Calculated properties

formula; space group; system; functional; remark; result
ordered Ba1.5Sr0.5Bi; Immm, no. 71; -0.75% (010) biaxial strain; GGA-PBE; -; "density of states within about 0.2 eV of the Fermi level 0.493 states/eV per atom; energy relative to the unstrained cell 0.863 meV/atom; mean in-plane stress, positive in tension -0.370 GPa"
Fe5Pt3Ni2; P4/mmm, no. 123; -3% (100) biaxial strain; GGA-PBEsol; -; "density of states within about 0.2 eV of the Fermi level 0.811 states/eV per atom; spin polarisation near the Fermi level -47.96 %; largest spin moment on one atom 2.723 μB; mean in-plane stress, positive in tension -14.43 GPa"
ordered HgSe0.5Te0.5; R-3m, no. 166; lattice fixed to that of Pb2SeTe; DFT-LDA; -; "density of states within about 0.2 eV of the Fermi level 0.686 states/eV per atom; mean Fermi velocity 4.500 10⁵ m/s"
Cu3Ni2; P4/mmm, no. 123; -; vdW-DF-cx; doubtful; density of states within about 0.2 eV of the Fermi level 0.906 states/eV per atom
BiNb2SbS4; P-3m1, no. 164; +0.5% (0001) biaxial strain; GGA-PBEsol; -; density of states within about 0.2 eV of the Fermi level 0.236 states/eV per atom
TaReS2Se2; P-6m2, no. 187; -; DFT-LDA; -; "density of states within about 0.2 eV of the Fermi level 0.760 states/eV per atom; largest spin moment on one atom 0.006 μB"
MgYGa; P-62m, no. 189; -; PBEsol+U; doubtful; density of states within about 0.2 eV of the Fermi level 0.203 states/eV per atom
VFeCoGe; F-43m; -2.25% uniaxial strain along [111]; DFT-LDA; -; "density of states within about 0.2 eV of the Fermi level 0.532 states/eV per atom; mean Fermi velocity 1.921 10⁵ m/s; spin polarisation near the Fermi level 76.12 %; largest spin moment on one atom 1.022 μB"
In; Im-3m; -; DFT-LDA; -; "density of states within about 0.2 eV of the Fermi level 0.458 states/eV per atom; mean Fermi velocity 15.19 10⁵ m/s; elastic constant C11 46.60 GPa; elastic constant C12 50.92 GPa; elastic constant C44 10.32 GPa"
CaCdPb; P-62m, no. 189; -; DFT-LDA; -; density of states within about 0.2 eV of the Fermi level 0.190 states/eV per atom
Y2RhZn; P4/mmm, no. 123; -; GGA-PBE; doubtful; "density of states within about 0.2 eV of the Fermi level 0.720 states/eV per atom; mean Fermi velocity 4.121 10⁵ m/s"
ordered Hf0.25Ti0.75Si0.5Ge0.5; Pm, no. 6; -; optB86b-vdW; -; density of states within about 0.2 eV of the Fermi level 0.293 states/eV per atom
Pb3Si; R3m, no. 160; -; GGA-PBE; -; density of states within about 0.2 eV of the Fermi level 0.296 states/eV per atom
V2O2Se; I41md, no. 109; external pressure of 4.5 GPa; GGA-PBEsol; -; "density of states within about 0.2 eV of the Fermi level 0.831 states/eV per atom; spin polarisation near the Fermi level 1.53 %; largest spin moment on one atom 0.216 μB"
ordered In0.5Al0.5O; P4/mmm, no. 123; -; vdW-DF-cx; -; "density of states within about 0.2 eV of the Fermi level 0.225 states/eV per atom; mean Fermi velocity 3.557 10⁵ m/s"
Cu3GaN; Pm-3m; -; r2SCAN+SOC; -; density of states within about 0.2 eV of the Fermi level 0.362 states/eV per atom